When a substitutional Cd dopant in cubic diamond (carbon) (charge +1, spin 3/2, about Td symmetry, nucleus: C with 4 C at 1.52 to 1.55 Å, 2.27 Å from the atom with the most spin, mean of 12 alike) is calculated with HSE06, the A_iso(¹³C) is 10.2 MHz, the b(¹³C) (where A∥ = a + 2b) is 1.80 MHz, the local spin population from Voronoi analysis is 0.039 electrons, the integrated s spin density inside the atomic PAW sphere is 0.005 electrons and the p-projected spin magnetization within the atom's PAW sphere is 0.025 electrons.

When a pair made of substitutional Al on the Si site and substitutional Al on the Si site in 4H-silicon carbide (4H polytype, charge 0, spin 1, on the quasi-cubic site of Si and the quasi-cubic site of Si, about Cs symmetry, nucleus: C with 2 Si at 1.83 to 1.84 Å and 2 Al at 1.98 to 1.99 Å, with the most spin) is calculated with PBEsol on HSE06 geometries (remark: the ground state is unsure; probably depends on the cell's size), the A_iso(¹³C) is 6.26 MHz, the b(¹³C) (where A∥ = a + 2b) is 7.52 MHz and the local spin population from Voronoi analysis is 0.233 electrons.